## underdense amorphous InGaZnO$_4$ of density 4.75 g/cm³, O atom (bonded to 2 In and 2 Zn; 2.69 Å from the defect) at an O vacancy holding one H (charge -1; as H on metal; the missing O was bonded to 3 In; nearest metals In at 1.6 Å, In at 1.9 Å, In at 2.1 Å, Zn at 3.0 Å and Zn at 3.3 Å)
r²SCAN results
remark: not checked against measurements; a learned potential made the glass; it may ionize in a larger cell; metals trap two of the electrons, and in HSE06 such forms are almost never as stable as charge +1; without the cell's charged background, about 0.2 eV higher per unit of positive charge; with the core hole its sign may differ
initial-state contribution to the O 1s binding energy shift from the average over O atoms in the defect-free film: -0.59 eV
initial-state contribution to the O 1s binding energy shift, referenced to the same atom with no defect present: -0.28 eV